vacant O site near the boundary between non-crystalline HfO2 and non-crystalline Al2O3, 0.9 Å deep in the a-HfO2 layer measured from interface 1, bonded to 1 Al and 2 Hf; HISS (remark: one site in one model; shallow levels aren't counted; the defect moves or rebonds away from this site; a lower structure may be missing); thermodynamically stable charge state with E_F at the valence band maximum of amorphous HfO2 2 e; stable charge state with the Fermi level at the conduction band minimum of a-HfO2 0.00 e